1. amorphous-phase InGaZnO<sub>4</sub>, O atom (bonded to 1 Ga and 2 Zn; 3.04 Å from the defect) at an O vacancy (charge +2; the missing O was bonded to 1 In and 3 Zn; nearest metals Zn at 2.2 Å, In at 2.2 Å, Zn at 2.4 Å, Zn at 2.5 Å and Zn at 3.3 Å): r2SCAN (remark: not checked against measurements; a learned potential made the glass; without the cell's charged background, about 0.2 eV higher per unit of positive charge; with the core hole its sign may differ) initial-state O 1s core-level shift (CLS) from the mean O binding energy in the defect-free film -0.14 eV, initial-state O 1s core-level binding energy shift relative to the same atom in the defect-free structure 0.58 eV